We ran WC on a (110) film of WTiO4 (about 7 Å thick ({100} on the underlying tetragonal axes), with Se for the outermost O) and found that its calculated lowest direct band-gap energy E_dir is 0.270 eV.